{"compound": "hydrogen-terminated silicon (100)-(2×1) with one hydrogen atom at each end of every dimer", "system": "band of the skeletal bend at B bonded to two Cl and Si (mixed with the skeletal bend at Si bonded to B and three Si; motion of the slab's own bonds; one mode per cell) at the reacting site after the step Si-H* + BCl3 → Si-BCl2* + HCl, simulation cell of 1.2 nm²", "method": "rev-vdW-DF2", "remark": "not checked against measurements; the product may have lower forms; less sure, as it couples to atoms that were held", "integrated IR absorption intensity per cell, polarised along the surface normal [km/mol]": 0.0}
{"compound": "hydroxylated (101) face of α-cristobalite SiO2 with 4.9 OH nm⁻² present as single silanols", "system": "band of the bend of OH bonded to Si (the 2nd highest in wavenumber of 3 such; one mode per cell) at the reacting site after the step O-SiH2I* + H2O → O-SiH2(OH)* + HI (earlier: SiH2I2 binds at O-H and loses I as HI), simulation cell of 1.6 nm²", "method": "DFT-PBEsol", "remark": "not checked against measurements; the product may have lower forms", "integrated IR absorption intensity per cell, polarised along the surface normal [km/mol]": 12}